compound & system & theory & remark & VIE [eV] & adiabatic ionization energy [eV] & EA_vert [eV] \\
\hline
gaseous MnBr(CO)2 & name: bromodicarbonylmanganese & CCSD(T)//ωB97X-D3(BJ) & not checked against measurements & 7.21 & 6.77 & 1.16 \\